First-principles data

Q: What does r2SCAN+rVV10 give for diethylzinc adsorbed on clean molybdenum (110) surface (1.12 nm² surface unit cell)?
A: The d_min(Zn_molecule–Mo_surface) is 2.58 Å, the d_min(C_molecule–Mo_surface) is 2.37 Å, the largest relative Zn–C bond length change (elongation) in the adsorbed molecule is 15 % and the Q_Bader(adsorbate) is -0.44 e.